First-principles data

With r²SCAN, we obtain for Na2LiInBr2Cl4 (P1) (+1.6% uniaxial strain along [100]) a static relative permittivity of 6.7.

Calculations on Al3As3GaSb (Pmm2, No. 25) with r²SCAN (remark: doubtful) yield a static relative permittivity of 11.5.

Calculations on CaO2 (C2/c) (+3% uniaxial strain along [010], other dimensions held) with r²SCAN yield a static relative permittivity of 9.4.

With PBEsol, we obtain for LaO8V2Y (I-4, No. 82) a static relative permittivity of 17.9.

With r²SCAN, we obtain for As2BrClSr4 (P2/m, No. 10) a static relative permittivity of 12.8.

With PBEsol, we obtain for Al4As7In3 (R3m, No. 160) (remark: doubtful) a static relative permittivity of 13.9.

With PBEsol, we obtain for BrN3Sr (P21/m, No. 11) (in the unit cell of SrN3Cl) a static relative permittivity of 7.8.

With PBEsol, we obtain for Rb2ZnGeS4 (I-42m) a static relative permittivity of 8.0.

Calculations on wolframite InTaO4 (P2/c) (+0.5% uniaxial strain along [010]) with PBEsol yield a static relative permittivity of 18.1.

Calculations on AuClI2K4 (P2/m, No. 10) with PBEsol yield a static relative permittivity of 6.0.

With r²SCAN, we obtain for FH2K2Rb (I4/mmm, No. 139) a static relative permittivity of 7.0.

With r²SCAN, we obtain for Br5IInNa2Y (P1, No. 1) (in the unit cell of Na2InSbIBr5) a static relative permittivity of 9.7.